Computed values

| formula | symmetry | case | method | remark | result | observed |
|---|---|---|---|---|---|---|
| K6Cl5Br | P2/m | (110) surface, 11.8 Å film | GGA-PBE | - | VBM depth below vacuum 5.29 eV | - |
| calcite-type FeBO3 | R-3c | Si substituting for B, 25% Si | r²SCAN | not the ground state | unit-cell parameter a 4.739 Å; unit-cell parameter c 14.53 Å; doped-site bond distance d<sub>avg</sub>, averaged over the 3 nearest neighbours 1.569 Å; per-atom volume change ΔV/V<sub>0</sub> 4.444 % | - |
| Zn<sub>2</sub>SeS (11-20) surface | #156 | d<sub>slab</sub> = 5.8 Å | GGA-PBE | - | VBM depth below vacuum 5.93 eV | - |
| LiSbTe2 | R-3m | (11-20) surface, 4.3 Å film | GGA-PBEsol | - | average nearest-neighbor distance ⟨d<sub>NN</sub>⟩ 2.740 Å; slab thickness between the outermost nuclei 2.114 Å; smallest interatomic separation 2.727 Å | - |
| Al<sub>4</sub>TaTi (010) surface | #38 | d<sub>slab</sub> = 7.9 Å | r²SCAN+SOC | - | density of states within about 0.2 eV of the Fermi energy 0.463 states/eV per atom | - |
| alpha-Ti | #194 | - | GGA-PBEsol | - | density of states within about 0.4 eV of the Fermi energy 1.311 states/eV per atom | - |
| TiHfO<sub>4</sub> | #47 | - | r²SCAN | - | unit-cell parameter a 3.098 Å; lattice parameter b 6.649 Å; unit-cell parameter c 6.685 Å; ρ 7.002 g cm⁻³; average nearest-neighbor distance ⟨d<sub>NN</sub>⟩ 2.001 Å; Hf–neighbour distance averaged over the 6 closest atoms 2.050 Å | TiHfO4 (Pbcn): density = 7.21 g/cm³ |
| GaInS<sub>2</sub> (100) surface | #31 | d<sub>slab</sub> = 9.4 Å | GGA-PBEsol | - | γ<sub>surf</sub> 0.62 J m-2 | - |
| Bi<sub>2</sub>Te<sub>3</sub> | #166 | two-dimensional crystal, 3 ML | PBE+D3(BJ) | - | E<sub>vac</sub> − E<sub>CBM</sub> 4.43 eV | Bi2Te3 (R-3m): electron affinity = 5.2 eV |
| Hg<sub>2</sub>Na (10-10) surface | #191 | d<sub>slab</sub> = 9.0 Å | GGA-PBE | - | calculated E<sub>g</sub> 0.00 eV | bulk Hg2Na (hexagonal, P6/mmm): band gap = 0 eV (a metal, no gap) |
| W2S3Se | Cm | - | rev-vdW-DF2 | - | average volume per atom 18.7 Å^3/atom | - |
| Re (0001) surface | #194 | d<sub>slab</sub> = 11.2 Å | GGA-PBE | - | γ<sub>surf</sub> 2.70 J m-2 | - |